Calculated properties

| crystal | symmetry | theory | calculated band gap [eV] |
|---|---|---|---|
| MnTlRbBr4 | P21/m | HSE | 4.64 |
| SrSbSe2F | P4/nmm | HSE | 0.14 |